Computed values

| compound | theory | remark | index of refraction at 1550 nm |
|---|---|---|---|
| amorphous SbTeSe (atomic ratio Sb:Te:Se = 35:37:28) | r2SCAN with HSE06's shift | a learned potential made the glass | 4.475 |